* CaIn₆Ga (space group No. 123): r2SCAN colour CIELAB (L*) 94, colour CIELAB (a*) 1, colour CIELAB (b*) 1, colour CIELAB (C*) 1